Computed values

interstitial H in amorphous In2O3 (in cells of 150 atoms), mean over sites
functional: HSE06
remark: a learned potential made the glass; not checked against measurements
lowest barrier for a single proton hop to another O in the +1 charge state: 0.78 eV

amorphous In-Ga oxide (In:Ga = 1:5), O atom (bonded to 3 Ga; 2.68 Å from the defect) at an O vacancy with two H 3.9 and 4.1 Å away (charge 0; as two H on metals; the missing O was bonded to 3 Ga; the metals nearest to the vacant site are Ga at 2.1 Å, Ga at 2.1 Å, Ga at 2.8 Å, Ga at 2.9 Å and Ga at 2.9 Å)
functional: r²SCAN
remark: such values missed their lab check; a learned potential made the glass; includes a lasting rearrangement of the glass
¹⁷O quadrupole coupling C_Q (eQV_zz/h): 5.80 MHz
η$_{Q}$: 0.08

cubic boron nitride, migration of the As interstitial, path: the lowest for long-range travel, charge -1
functional: r²SCAN
remark: a rival form or path lies close; not checked against measurements
volume of migration, defined as +∂E$_{m}$/∂p: 0.2 Å^3
strain derivative of the migration barrier for biaxial strain in the (001) plane (tensile positive), minimum over orientations: -231 meV/%
highest slope of migration energy vs. tensile biaxial strain in the (001) plane among hop orientations: 275 meV/%
lowest (signed) strain coefficient of the migration energy among orientations, under uniaxial tension along [110]: -165 meV/%
(∂E$_{m}$/∂ε)_max over orientations, uniaxial stress along [110], tension positive: 183 meV/%

MoO$_{2}$ adsorbed on Mo(321), 1.11 nm² cell
functional: rev-vdW-DF2
remark: at best metastable in rev-vdW-DF2
work function at a coverage of 9.0 per nm²: 5.78 eV
Δq$_{Bader}$ per adsorbate (mean, negative for electron gain) at 9.0 nm⁻²: -0.63 e
work function at a coverage of 10.8 per nm²: 5.37 eV
Δq$_{Bader}$ per adsorbate (mean, negative for electron gain) at 10.8 nm⁻²: -0.55 e

rhodium aluminide (RhAl) (Pm-3m), in shear on (110) along [001], other stresses relaxed
functional: r²SCAN
remark: not checked against measurements; in r2SCAN an instability sets in before the peak
engineering shear strain γ$_{m}$ corresponding to the stress maximum: 28 %

tetragonal SrTiO$_{3}$(001), SrO-ended, hydroxylated and restructured, bearing OH bridged between two Sr as well as lattice OH, with 6.6 OH nm⁻² replaced by F, 1.21 nm² cell
functional: r2SCAN+rVV10
average Bader charge, before surface modification, on surface Ti atoms that receive 1 added F: 2.33 e
average Bader charge on surface Ti atoms with 1 added F, after surface modification: 2.32 e
mean Ti–O back-bond length before modification, for back bonds that stay intact, surface Ti bonded to 1 of the added F: 1.930 Å
average length of the unbroken Ti–O back bonds after surface modification, for surface Ti atoms with 1 added F attached: 1.928 Å

the reaction SiHCl3* → SiHCl2* + Cl* on Ni/Si-terminated NiSi(111) precovered with 0.6 iPr-dad per nm², 1.54 nm² cell, iPr-dad: 1,4-diisopropyl-1,4-diazabutadiene
functional: r2SCAN+rVV10//rev-vdW-DF2
remark: not checked against measurements
reaction energy with each species adsorbed separately: -1.70 eV

hafnium carbide (HfC) (Fm-3m), Sn in solid solution, rich limits set by the pure elements or spontaneous vacancies, ignoring other compounds
functional: optB86b-vdW on r2SCAN geometries
remark: the same calculation in r2SCAN missed its lab check; this route is in doubt
equilibrium E$_{a}$ for Hf-vacancy-assisted diffusion from the ground-state site, Hf-rich: 12.42 eV
equilibrium activation energy for diffusion by the Hf vacancy mechanism, relative to its most stable site (C-rich limit): 10.83 eV

clean W(110), B atom (in BCl2; bonded to 2 Cl, and to 3 W of the surface) of the adsorbed product of the step BCl3 → BCl2* + Cl*, coverage 0.88 per nm²
functional: r2SCAN+rVV10
remark: the product may have lower forms
shortest B-Cl bond distance: 1.86 Å
B-Cl bond length (max): 1.93 Å
minimum B–W bond distance to the substrate: 2.19 Å
longest B–W bond length to the surface: 2.49 Å
height h above the top non-H atom of the adsorbate-free slab: 1.6 Å

4H-SiC (P63mc), B on Si's site next to vanadium (V, which isn't a vacancy) on Si's site, 4H polytype, charge -1, spin 1/2, on the hexagonal site of Si and the quasi-cubic site of Si, about C1 symmetry, nucleus: V with 4 C at 1.95 to 2.02 Å, part of the defect and with the most spin
functional: DD-PBE0 on HSE06 geometries
remark: not checked against measurements; the sign means little, as η is near 1
quadrupole coupling constant e²qQ/h for ⁵¹V: -6.00 MHz

pristine am-Al$_{2}$O$_{3}$ surface, O atom (in C2H5O; bonded to C, and to Al of the surface; accepting an H bond from O) of reacted EtOH (split into C2H5O (on Al) and H (on O)), coverage 0.90 per nm²
functional: r2SCAN on r2SCAN+rVV10 geometries
remark: one small patch, and a learned potential made the glass; other products may be lower
initial-state Bader charge of O (no core hole): -1.37 e
O Bader charge (core-hole state, incl. hole charge): -0.77 e
extra electrons in the adsorbate's Bader volumes with the core hole relative to the ground state (overestimate of charge transfer): 0.17

zinc sulfide (ZnS) (F-43m), chlorine on the sulfur sublattice at the Zn-core 30° Shockley partial dislocation, Burgers vector 1/6⟨112⟩, line along ⟨110⟩, glide plane (111), core structure: glide set, unreconstructed, one defect per 15.2 Å of line
functional: r²SCAN
shortest interatomic distance to Cl at the core in charge state +1: 2.41 Å
Löwdin charge on Cl at the dislocation core in charge state +1: -0.64 e
distance r from the core center, most stable site, charge state +1: 5.2 Å
excess Voronoi volume of its most stable site in the clean dislocation core, for charge state +1: 0.0 %